At the HISS level, the (100) surface of La2Y2Ge2O (space group I4/mmm) (4.5 Å film) shows an electronic density of states near the Fermi level (within about 0.2 eV) of 0.673 states/eV per atom. According to r²SCAN-L, monoclinic Ca₂MnSbO₆ (space group P2₁/m, No. 11) (remark: not the ground state) has a max. atomic spin moment m_s of 3.623 Bohr magnetons. At the BLYP level, v_Bi⁰ in hexagonal Ti₄SnBiN₂ (space group P6̄m2, No. 187) (relative to the pure elements, supercell of 32 atoms) (remark: doubtful: it includes the strain energy of another functional's geometry) shows a defect formation enthalpy ΔH_f of -0.7 eV. At the hybrid DFT (HSE06) level, S substituting for As in chalcopyrite ZnSnAs2 (space group I-42d) (1 in 16) shows a calculated widest gap in the density of states around E_F of 0.522 eV and a calculated HOMO-LUMO gap of 0.000 eV. Experiment gives undoped ZnSnAs2 (I-42d) a band gap of 0.67 eV. According to DFT-LDA, a neutral Ag vacancy (site 7 of 7) in Ag14GaGe (space group Amm2) (32-atom cell) has an electronic density of states near the Fermi level (within about 0.4 eV) of 0.296 states/eV per atom. According to DFT (PBEsol), tetragonal VSnO₄ (space group I4₁md, No. 109) (remark: without LO-TO splitting) has a highest Γ-point phonon frequency of 739 1/cm. At the DFT-LDA level, Cl_S (next to 2 Hf and 1 Zr) in a sheet of HfZrTiS₆ (with 5.56% chlorine) (remark: doubtful) shows a total spin magnetic moment of the cell of 0.004 Bohr magnetons and a max. atomic spin moment m_s of 0.001 Bohr magnetons. At the r²SCAN+D3(BJ) level, the hexagonal Fr₂RbSb(0001) surface (space group P6₃/mmc, No. 194) (d_slab = 6.0 Å) shows a surface energy γ of 0.2 J m⁻². According to hybrid DFT (HSE06), a (100)-oriented surface of triclinic trizinc diantimonide (Zn₃Sb₂) (space group P1̄, No. 2) (d_slab = 12.7 Å) has an electron affinity (EA) of 3.8 eV. At the HSE12s level, the tetragonal HfPd₅In₄(101) surface (space group P4/mmm, No. 123) (d_slab = 9.7 Å) shows a work function Φ of 4.5 eV. According to vdW-DF-cx, a two-dimensional crystal of In₃GaTe₂Se₂ (remark: doubtful) has a valence band maximum below the vacuum level of 5.7 eV. At the DFT (r2SCAN) level, P_Pt⁰ (next to 3 Sb) in trigonal La₂Pt₂SbP (space group P3m1, No. 156) (relative to the pure elements, supercell of 24 atoms) shows a defect formation enthalpy ΔH_f of 1.9 eV. According to HISS, tetragonal Rb₂NiBr₅ (space group I4mm, No. 107) (remark: doubtful) has a directional harmonic mean hole mass ⟨1/m_h*⟩⁻¹ of 0.909 m₀. At the DFT (r2SCAN) level, W_Ni in hexagonal perovskite barium nickelate (substituted fraction x = 1/6) shows a ΔE_sub of -4.8 eV. At the rVV10 level, RhMn3Te8 (space group R-3m) shows a lowest q = 0 optical phonon frequency ν_opt (minus sign if imaginary) of 50.85 1/cm. According to EAM (force field), cubic TiCu₅ (space group F4̄3m, No. 216) has a bulk elastic modulus of 107 GPa. According to hybrid DFT (HSE06), the trigonal Ba₆Pd₂Zn(112̄0) surface (space group P3̄1m, No. 162) (d_slab = 15.7 Å) has a calculated energy gap of 0.0 eV. According to DFT (PBEsol), monoclinic Pt₃Ni₅Ge₃Si₅ (space group Cm, No. 8) has an electronic density of states near the Fermi level (within about 0.4 eV) of 0.310 states/eV per atom. According to DFT (PBEsol), As substituting for P in Sr4PSe2 (space group Cmcm) (1 in 6) has an electronic density of states near the Fermi level (within about 0.4 eV) of 0.478 states/eV per atom. According to AM05, cubic triniobium tin has an electronic density of states near the Fermi level (within about 0.4 eV) of 1.208 states/eV per atom. According to DFT (r2SCAN), the (110) surface of Ti4VGa5 (space group P4/mmm) (5.8 Å film) (remark: doubtful) has a magnetic moment of 0.4 μB per atom. At the vdW-DF2 level, the (100) surface of CuAl2AsSe2 (space group I-4m2) (5.9 Å film) shows a calculated energy gap of 0.0 eV. According to DFT (r2SCAN), Ge_Sn in stannite Cu₂HgSnSe₄ (space group I4̄2m, No. 121) (substituted fraction x = 1/4) has a calculated HOMO-LUMO gap of 0.000 eV. At the GAM level, tetragonal aluminum monoxycarbide (Al₂CO) (space group I4̄2d, No. 122) shows a directional harmonic mean hole mass ⟨1/m_h*⟩⁻¹ of 1.454 m₀, a polycrystalline shear modulus in the Voigt-Reuss-Hill approximation of 86.57 GPa, a Hill Young's modulus E_H of 216.4 GPa, a c11 of 192.9 GPa and a c12 of 126.5 GPa.